BaSn2Te3 in P-3m1 was studied in rVV10+SOC (remark: without LO-TO splitting), where its highest-frequency Γ mode without LO–TO splitting equals 125 1/cm.
Ca4CdAs in P4/mmm was studied in PET-OMat-S (machine-learned potential) (remark: without LO-TO splitting), where its highest-frequency Γ mode without LO–TO splitting equals 180 1/cm.
Ga₂Fe₂YC in P4/mmm, No. 123 was studied in DFT-HSE06 (remark: without LO-TO splitting), where its highest-frequency Γ mode without LO–TO splitting equals 555 1/cm.
BiTiS₂ in P-6m2, No. 187 was studied in DFT-HSE06 (remark: without LO-TO splitting), where its highest-frequency Γ mode without LO–TO splitting equals 408 1/cm.
Within PET-MAD-S 1.6 (machine-learned potential), InAlRaTe₄ in I222, No. 23 (uniaxially strained by +2.4% along [100]) (remark: without LO-TO splitting) is found to have a highest-frequency Γ mode without LO–TO splitting of 300 1/cm.
Within r2SCAN+D3(BJ), Th₃Te₃H₃IBr₂ in Cm, No. 8 (at the lattice parameters of Th₃Se₃H₃IBr₂) (remark: without LO-TO splitting) is found to have a highest-frequency Γ mode without LO–TO splitting of 1100 1/cm.
HgCd₂MgTe₄ in Pm, No. 6 (at 4 GPa) was studied in DFT-r2SCAN (remark: without LO-TO splitting), where its highest-frequency Γ mode without LO–TO splitting equals 282 1/cm.
Within DFT (LDA), CaSrNBr in R-3m, No. 166 (remark: without LO-TO splitting) is found to have a highest-frequency Γ mode without LO–TO splitting of 490 1/cm.
Within DFT-PBEsol, RbNa2P in Pmmn (remark: without LO-TO splitting) is found to have a highest-frequency Γ mode without LO–TO splitting of 225 1/cm.
AlAgZr₂ in P4/mmm, No. 123 (uniaxially strained by +1.5% along [110]) was studied in EAM (force field) (remark: without LO-TO splitting), where its highest-frequency Γ mode without LO–TO splitting equals 233 1/cm.
Nb2Ta in C2/m (+0.5% uniaxial strain along [100]) was studied in MACE-MPA-0 (machine-learned potential) (remark: without LO-TO splitting), where its highest-frequency Γ mode without LO–TO splitting equals 180 1/cm.
ZnBaOSe in Cmcm, No. 63 was studied in AM05 (remark: without LO-TO splitting), where its highest-frequency Γ mode without LO–TO splitting equals 611 1/cm.
Within DFT-PBEsol, Cu₂Ti in P6/mmm, No. 191 (remark: without LO-TO splitting) is found to have a highest-frequency Γ mode without LO–TO splitting of 248 1/cm.
Within DFT-PBEsol, TaRuFeZn in F-43m (remark: without LO-TO splitting) is found to have a highest-frequency Γ mode without LO–TO splitting of 228 1/cm.
Ag2Ga2S3Te in C2 (-3% biaxial strain in the (001) plane) was studied in DFT-HSE06 (remark: without LO-TO splitting), where its highest-frequency Γ mode without LO–TO splitting equals 364 1/cm.
Sc₃SeS in P2/m, No. 10 was studied in DFT-r2SCAN (remark: without LO-TO splitting), where its highest-frequency Γ mode without LO–TO splitting equals 316 1/cm.